DFT results

formula  symmetry  case  method  remark  result
otherwise H-covered Si(001)-2×1, with one As atom just under the site  -  reaction Si2H6(g) → SiH3* + SiH3* (dissociative adsorption) at the two atoms of one dimer (bare Si and bare Si), 2.36 nm² cell  rev-vdW-DF2//r2SCAN+rVV10  r2SCAN+rVV10 missed its lab check on barriers; a lower path may exist  activation barrier (from the adsorbed state) 1.24 eV; transition-state energy (relative to the separated reactants) 0.80 eV; reverse barrier 2.49 eV; overall barrier (largest rise from any state to a later one) 1.24 eV
the reaction CH2CH* → CH2* + CH* on Mo(321)  -  -  rev-vdW-DF2  not checked against measurements  reaction energy (each species adsorbed separately) -0.09 eV
adsorbed SiClI on Si-terminated tetragonal WSi$_{2}$(112)  -  -  optB88-vdW//rev-vdW-DF2  the same calculation in rev-vdW-DF2 missed its lab check  formation energy (against HCl(g), SiH4(g), HI(g) and H2(g)) -2.49 eV
CsCl-type LaTl  Pm-3m  -  PBEsol + Boltzmann transport with electron-phonon scattering  the same calculation in r2SCAN missed its lab check on Hall coefficients for a constant mean free path  ordinary weak-field Hall coefficient at 295 K (negative if electron-like) -10.6 ×10⁻¹⁰ m³/C; phonon-limited Hall mobility at 295 K 16 cm²/(V s)
adsorbed molybdenum cluster of 4 atoms on clean MgO(100)  -  before reaction with the surface  HSE06+D3(BJ)//r2SCAN+rVV10  the same calculation in r2SCAN+rVV10 missed its lab check; the program warned about an electronic state; the heaped form may be barely stable, or a saddle  energy of the heaped or upright form less the flat-lying form 1.42 eV
an isolated pair of neutral Xe and Hf atoms  -  lowest electronic state found, relative to the separate atoms  scalar-relativistic PBE0  not checked against measurements; lacks spin-orbit coupling, which matters here  interaction energy (2 Å apart) 7.960 eV; interaction energy (2.2 Å apart) 3.894 eV; interaction energy (2.4 Å apart) 1.887 eV; interaction energy (2.6 Å apart) 0.933 eV; interaction energy (2.8 Å apart) 0.485 eV; interaction energy (3 Å apart) 0.273 eV
bare Rh(111)  -  N atom (in C6H14NSi; bonded to 2 C and Si) of reacted SiH3(NiPr2) (split into C6H14NSi (on Rh) and 3 × H (on Rh)), coverage 1.01 per nm²  PBEsol ΔSCF on r2SCAN+rVV10 geometries  not checked against measurements; other products may be lower  core-level N 1s binding-energy shift (relative to N bonded to 2 C and Si in gaseous SiH3(NiPr2), after adding the adsorbate-free surface's work function) -0.54 eV
amorphous In-Zn oxide (In:Zn = 2:1)  -  In atom (bonded to 5 O; 3.70 Å from the defect) at interstitial H (charge -1; as a hydroxyl; nearest metals Zn at 2.6 Å, In at 2.7 Å, In at 2.8 Å, Zn at 2.9 Å and In at 3.1 Å)  r²SCAN  not checked against measurements; a learned potential made the glass; it may ionize in a larger cell; metals trap two of the electrons, and in HSE06 such forms are almost never as stable as charge +1; without the cell's charged background, about 0.2 eV higher per unit of positive charge; with the core hole its sign may differ  initial-state In 1s binding-energy shift (relative to its element's mean in the defect-free film) -0.08 eV; initial-state In 1s binding-energy shift (relative to the same atom without the defect) 0.04 eV
first intermediate in the aqueous cleavage of the Si-N bond of Si(NHSiH3)2F-NHSiH3 (a cluster model of silicon nitride) by F⁻  -  3 further explicit waters, etchant at 1 mol/L, associative path; at this point: adduct  ωB97M-V/SMD//B3LYP-D4  -  Si-N Wiberg bond order (bond to the leaving group) 0.69; intrinsic atomic orbital charge on the central Si 1.77 e; intrinsic atomic orbital charge on the leaving N -1.16 e; Si-O Wiberg bond order (new bond) 0.47
periodic stack of TiO$_{2}$ and GeO$_{2}$ (100) layers sharing one rutile lattice  -  1 and 1 cation planes in turn, stress-free, space group Cmmm, the ideal rutile cell's axes, single domain at 0 K and fixed strain  DFT-LDA  the same calculation in r2SCAN+rVV10 missed its lab check; undoped rutile TiO2 comes out much too soft  permittivity between fields of ±1 MV/cm (normal to the layers) 28.4; polarization induced by 1 MV/cm (normal to the layers) 2.43 μC/cm²; energy density stored at 1 MV/cm (normal to the layers) 1.21 J/cm³
β-Si3N4(0001) with 6.0 F and 6.0 NH per nm²  -  etch step (*N)SiF3 + *Si-F → *N-*Si + SiF4(g), where the two that stay were already bonded before the step (SiF4 leaving, with a neighbour's F; once the site has reacted with 2 HF), 1.50 nm² cell  RPBE//r2SCAN+rVV10  r2SCAN+rVV10 missed its lab check on desorption  reaction energy (to the separated products) 1.84 eV
ordered Hf$_{0.5}$Zr$_{0.5}$O$_{2}$  Pc  Cu$_{\mathrm{Hf}}$, spin magnetic moments of 3 and 4 μB in charge states +2 and +1, respectively, metastable in charge state +2  DD-r2SCAN  the same atoms are lower as another defect; may be a broken-symmetry spin state; one charge is never the lowest (negative U); the spin is unsure; such values missed their lab check  effective phonon energy (charge +2, along the +2/+1 configuration coordinate) 26 meV; relaxation energy (charge +1, from the geometry of charge +2) 1.32 eV; Huang Rhys factor (charge +1, from the geometry of charge +2) 39; effective phonon energy (charge +1, along the +2/+1 configuration coordinate) 29 meV; emission width at 0 K (electron capture at charge +2) 0.54 eV